Simulation summary

r2SCAN+rVV10 run on Ag1 Bi1 Cl6 Rb1 (C2) finished: shortest Ag–Cl bond length = 2.46 Å, shortest Bi–Cl bond length = 2.61 Å, shortest Rb–Cl bond length = 3.23 Å
r²SCAN run on Be1 La3 S7 V1 (P6₃) finished: shortest Be–S bond length = 2.10 Å, shortest V–S bond length = 2.44 Å, shortest La–S bond length = 2.80 Å
r2SCAN+rVV10 run on Br2 Ce1 O2 Y1 (P4mm) finished: shortest Y–O bond length = 2.25 Å, shortest Ce–O bond length = 2.34 Å, shortest Ce–Br bond length = 3.20 Å, shortest Y–Br bond length = 3.22 Å
r²SCAN run on BaNiIr2 (R-3m) finished: shortest Ni–Ir bond length = 2.51 Å, shortest Ba–Ir bond length = 3.02 Å
r²SCAN run on Li2CeCu2S4 (C2/m) finished: shortest Cu–S bond length = 2.28 Å, shortest Li–S bond length = 2.56 Å, shortest Ce–S bond length = 2.73 Å
r²SCAN run on ordered AgIn₀.₅Al₀.₅ (Pmm2) finished: shortest Ag–Al bond length = 2.70 Å, shortest Ag–In bond length = 2.81 Å
r²SCAN run on Rh1 S3 Tl2 (P2₁/m) finished: shortest Rh–S bond length = 2.37 Å, shortest Tl–S bond length = 2.84 Å
r²SCAN run on Ge6 Rh7 Zr4 (Im3̄m) finished: shortest Rh–Ge bond length = 2.53 Å, shortest Zr–Rh bond length = 2.88 Å
r²SCAN run on Ga1 Ti1 V2 (P4₂/mmc) finished: nearest-neighbour Ti–Ti distance = 2.40 Å, nearest-neighbour V–V distance = 2.43 Å, shortest V–Ga bond length = 2.72 Å
r²SCAN run on Li1 Rh3 (Imm2) finished: shortest Li–Rh bond length = 2.56 Å, nearest-neighbour Rh–Rh distance = 2.61 Å
r²SCAN run on In1 Pd1 Pt2 (P2₁/m) finished: shortest Pd–In bond length = 2.73 Å, nearest-neighbour Pt–Pt distance = 2.77 Å
r2SCAN+rVV10 run on Ca1 Hf1 Sb1 (P4/nmm) finished: shortest Hf–Sb bond length = 3.04 Å, shortest Ca–Sb bond length = 3.14 Å
r²SCAN run on In1 Mn3 Ni12 (P4/mmm) finished: nearest-neighbour Ni–Ni distance = 2.49 Å, shortest Mn–Ni bond length = 2.50 Å, shortest Ni–In bond length = 2.54 Å
r²SCAN run on Au5 Ba2 In3 (Ibam) finished: shortest Au–In bond length = 2.74 Å, shortest Ba–Au bond length = 3.40 Å
r2SCAN+U run on F6 Li1 Mo1 Sr1 (P312) finished: shortest Li–F bond length = 2.05 Å, shortest Mo–F bond length = 2.06 Å, shortest Sr–F bond length = 2.43 Å
r2SCAN+rVV10 run on At4 Ba4 Te1 (C2/m) finished: shortest Ba–Te bond length = 3.36 Å, shortest Ba–At bond length = 3.56 Å
r2SCAN+U run on F6 Ge1 Ni1 (P3̄1c) finished: shortest Ge–F bond length = 1.80 Å, shortest Ni–F bond length = 2.01 Å
r²SCAN run on Ba3 Hf2 O9 Sc1 (P3̄m1) finished: shortest Hf–O bond length = 2.07 Å, shortest Sc–O bond length = 2.11 Å, shortest Ba–O bond length = 2.94 Å
r²SCAN run on Ag1 Rh1 Sr4 (C2/c) finished: shortest Sr–Rh bond length = 3.07 Å, shortest Sr–Ag bond length = 3.28 Å
r²SCAN run on C2 Sc2 V1 (C2/c) finished: shortest V–C bond length = 1.95 Å, shortest Sc–C bond length = 2.29 Å
r²SCAN run on ordered PdSn₀.₅Ge₀.₅ (P2₁/m) finished: shortest Pd–Ge bond length = 2.51 Å, shortest Pd–Sn bond length = 2.66 Å
r2SCAN+U+rVV10 run on Ag2 Cl8 Cu1 Pu1 (P1̄) finished: shortest Cu–Cl bond length = 2.31 Å, shortest Ag–Cl bond length = 2.59 Å, shortest Pu–Cl bond length = 2.59 Å
r²SCAN run on Ag5 Ba6 Ga1 (Immm) finished: shortest Ba–Ga bond length = 3.49 Å, shortest Ba–Ag bond length = 3.51 Å
r2SCAN+rVV10 run on Ag1 Ca1 N1 Sr2 (P4/mmm) finished: shortest Ca–N bond length = 2.40 Å, shortest Sr–N bond length = 2.61 Å, shortest Sr–Ag bond length = 3.55 Å
r²SCAN run on Hf1 In2 Pd3 (Cmmm) finished: shortest Hf–Pd bond length = 2.75 Å, shortest Pd–In bond length = 2.81 Å
r²SCAN run on Er1 Eu1 Li1 S3 (C2/m) finished: shortest Li–S bond length = 2.46 Å, shortest Er–S bond length = 2.68 Å, shortest Eu–S bond length = 2.93 Å
r2SCAN+rVV10 run on C₁₄H₁₁ClN₂O₄S (P2₁) finished: shortest C–Cl bond length = 1.73 Å
r²SCAN run on Au6Zn8Ga (R-3) finished: shortest Au–Zn bond length = 2.55 Å, shortest Au–Ga bond length = 2.64 Å
r2SCAN+rVV10 run on Bi6 Se10 Sn1 (R3̄m) finished: shortest Bi–Se bond length = 2.85 Å, shortest Sn–Se bond length = 2.97 Å
r²SCAN run on Al3 Pd2 Pt1 Zr3 (P6̄2m) finished: shortest Pt–Al bond length = 2.57 Å, shortest Pd–Al bond length = 2.70 Å, shortest Zr–Pd bond length = 2.83 Å
r²SCAN run on CaPd6Bi2 (P-3m1) finished: shortest Pd–Bi bond length = 2.67 Å, nearest-neighbour Pd–Pd distance = 2.72 Å, shortest Ca–Pd bond length = 3.10 Å
r²SCAN run on Cs2 Np1 O12 Ta3 (R3̄m) finished: shortest Ta–O bond length = 1.96 Å, shortest Np–O bond length = 2.01 Å, shortest Cs–O bond length = 3.23 Å